First-principles data

When CCC adsorbed on Ir(111) is calculated with rev-vdW-DF2, the shortest bond from adsorbate C to surface Ir is 2.04 Å and the C-C bond length within the adsorbate is 1.39 Å.